amorphous SiO2 with 1.4 free OH per nm², etch step (*O)3SiF + HF(g) + HF(g) → (*O)2SiF2 + *OH + HF(g) (HF breaking the Si-O back bond, with a second HF as the proton's relay), at the Si that starts bonded to F at 1.58, O at 1.63, O at 1.63 and O at 1.65 Å, whose 1.65 Å bond breaks, 1.45 nm² cell
functional: HSE06-D3(BJ)//r2SCAN+rVV10 with a ωB97M-V cluster correction
remark: not checked against measurements; a lower adsorbed state, with the proton already passed, may exist; one patch of a glass that a learned potential made; one site of one small amorphous model; the surface is metastable, as it has a lower form
E(slab with both reactants co-adsorbed) − E(slab) − ΣE(isolated molecules): -0.78 eV